Simulation summary

BEEF-vdW predicts that a neutral Sc interstitial in Sc3Pt2Sn3 (space group P31m) (24-atom cell) has a density of states N(E) averaged over approximately E<sub>F</sub> ± 0.4 eV of 0.517 states/eV per atom. HSE predicts that the (11-20) surface plane of NaICl<sub>2</sub> (space group P6<sub>3</sub>/mmc) (10.9 Å film) has a theoretical minimum vertical band gap of 2.765 eV. PET-MAD-S 1.6 (machine-learned potential) predicts that a neutral Y vacancy (next to 4 Zn) in Y4AgZn (space group P4/mmm) (24-atom cell, from the pure elements) (remark: doubtful) has a formation energy of 2.24 eV. vdW-DF2 predicts that a neutral vacancy on the Br sublattice (V<sub>Br</sub>) in a sheet of YHBrI (36-atom cell, from the pure elements) (remark: doubtful: it includes the strain energy of another functional's geometry) has a formation energy of 3.67 eV. HSEsol gives a neutral vacancy on the Hf sublattice (V<sub>Hf</sub>) in a sheet of Hf<sub>2</sub>TiTe<sub>6</sub> (27-atom cell) a work function Φ of 5.54 eV. r2SCAN+rVV10 gives Pb<sub>3</sub>CdSn<sub>3</sub>Te<sub>7</sub> (space group P1) a theoretical widest gap in the density of states around E<sub>F</sub> of 0.355 eV and a theoretical E<sub>gap</sub> (HOMO-LUMO) of 0.355 eV. PBEsol+DMFT predicts that La<sub>2</sub>NiGa<sub>6</sub> (space group Fm-3m) has a theoretical band gap of 0.00 eV. r²SCAN gives Ti<sub>2</sub>Cu<sub>3</sub>Si (space group P6<sub>3</sub>/mmc) a v<sub>t</sub> (polycrystal) of 3.793 km/s and an elastic Debye temperature θ<sub>D</sub> of 529.9 K. r2SCAN+D3(BJ) predicts that HfZr<sub>2</sub>S<sub>6</sub> (space group P-31m) has a K<sub>0</sub> of 39 GPa. r²SCAN gives Cs4Ga2H8ClF (space group I4/mmm) a formation energy of -0.61 eV/atom. r²SCAN gives the (11-20) surface plane of La<sub>3</sub>P<sub>2</sub> (space group R-3m) (4.1 Å film) a density of states N(E) averaged over approximately E<sub>F</sub> ± 0.2 eV of 1.157 states/eV per atom. MACE-MPA-0 (machine-learned potential) predicts that a neutral Sc-on-La antisite in Mg6LaSc (space group P4/mmm) (32-atom cell, from the pure elements) has a formation energy of 0.48 eV. HSE predicts that the (11-20) surface plane of Rb<sub>2</sub>K<sub>2</sub>CdP<sub>2</sub> (space group R-3m) (11.6 Å film) has a theoretical minimum vertical band gap of 1.008 eV. r²SCAN gives La3Ni4Ga2 (space group C2/m) a density of states N(E) averaged over approximately E<sub>F</sub> ± 0.4 eV of 0.751 states/eV per atom. r²SCAN predicts that the (100) surface of TiTa2W8 (space group C2/m) (15.6 Å film) has a density of states N(E) averaged over approximately E<sub>F</sub> ± 0.2 eV of 0.663 states/eV per atom. PET-OMat-S+D3(BJ) (machine-learned potential) gives a neutral Te-on-Zn antisite defect (Te<sub>Zn</sub>) (site 7 of 7) in Zn<sub>7</sub>S<sub>6</sub>Te (space group R3m) (42-atom cell, from the pure elements) a formation energy of 2.66 eV. GGA-PBEsol predicts that BeCd3SeTe3 (space group Cm) has a v<sub>t</sub> (polycrystal) of 1.709 km/s and an elastic Debye temperature θ<sub>D</sub> of 185.3 K. GGA-PBEsol predicts that the (110) surface plane of Ti<sub>3</sub>Ni<sub>2</sub> (space group P4/mmm) (8.4 Å film) has a work function Φ of 3.94 eV. MACE-MPA-0 (machine-learned potential) predicts that a Na dopant on a La site (Na<sub>La</sub>) in T′-lanthanum copper oxide (space group I4/mmm) (1 in 10) has an energy of substitution of 7.63 eV. BEEF-vdW predicts that the (100) surface plane of SrPd<sub>4</sub>Bi<sub>2</sub> (space group P4<sub>2</sub>/mnm) (12.3 Å film) (remark: doubtful) has a density of states N(E) averaged over approximately E<sub>F</sub> ± 0.2 eV of 0.603 states/eV per atom. PET-OMat-S (machine-learned potential) predicts that BeHg<sub>3</sub>TeS<sub>3</sub> (space group Amm2) has a polycrystalline shear modulus in the Voigt-Reuss-Hill approximation of 19.61 GPa, a VRH-averaged elastic modulus E of 51.82 GPa, a max. Γ phonon freq. (computed cell) of 519.3 cm-1, a ΔH<sub>mix</sub> relative to BeHg<sub>3</sub>Te<sub>4</sub> (Amm2) and BeHg<sub>3</sub>S<sub>4</sub> (Amm2) of -15.63 meV/atom, an isotropic Poisson ratio (VRH) of 0.322 and a longitudinal acoustic velocity (polycrystalline average) of 3.324 km/s. r²SCAN predicts that Ga<sub>4</sub>Al<sub>3</sub>P<sub>3</sub>Sb<sub>4</sub> (space group Cm) has an a-axis lattice constant of 7.179 Å, a cell length b of 4.145 Å and a unit-cell parameter c of 23.87 Å. LDA predicts that Tl2SeCl2Br4 (space group I4/m) has a CBM effective mass of 0.35 m_e. HSE predicts that the (010) surface plane of CsSnFBr<sub>2</sub> (space group P2<sub>1</sub>/m) (6.6 Å film) has a surface energy per unit area of 0.15 J m-2. HSEsol+SOC gives a nanosheet of Hf<sub>3</sub>TiS<sub>8</sub> (space group R-3m) (2 layers) a theoretical minimum vertical band gap of 1.335 eV. r²SCAN predicts that a Ge dopant on a Ga site (Ge<sub>Ga</sub>) in In<sub>3</sub>GaAs<sub>4</sub> (space group P3m1) (1 in 4) has an a-axis lattice constant of 4.257 Å, a unit-cell parameter c of 13.91 Å, a ⟨d⟩ from the doped site to its 4 NNs of 2.574 Å and a per-atom volume change ΔV/V<sub>0</sub> of 0.707 %. HSE predicts that the (10-10) surface of Zr2Co3Al (space group P63/mmc) (4.4 Å film) has a density of states N(E) averaged over approximately E<sub>F</sub> ± 0.2 eV of 0.419 states/eV per atom, a spin polarization near the Fermi level of 41.45 % and a largest local spin magnetic moment μ<sub>spin</sub> of 2.010 Bohr magnetons. GGA-PBEsol predicts that the (100) surface plane of Y<sub>2</sub>Sc<sub>3</sub>GaN<sub>6</sub> (space group C2/m) (13.7 Å film) has a surface energy per unit area of 0.95 J m-2. TM predicts that a neutral vacancy on the Pd sublattice (V<sub>Pd</sub>) in Ba<sub>2</sub>Pd<sub>3</sub>In (space group R-3m) (24-atom cell) has a density of states N(E) averaged over approximately E<sub>F</sub> ± 0.4 eV of 0.594 states/eV per atom. PBEsol+DMFT predicts that W<sub>2</sub>MoVTe<sub>8</sub> (space group Pmm2) has a maximum dynamically screened moment of a d shell in the paramagnetic state of 0.648 Bohr magnetons and a max. instantaneous d moment of 1.994 Bohr magnetons. GGA-PBEsol predicts that the (110) surface plane of Ti<sub>3</sub>TaNb (space group C2/m) (6.4 Å film) has a work function Φ of 3.64 eV. HSE gives the (010) surface plane of LaMoO<sub>4</sub> (space group C2/c) (17.2 Å film) a largest local spin magnetic moment μ<sub>spin</sub> of 1.180 Bohr magnetons.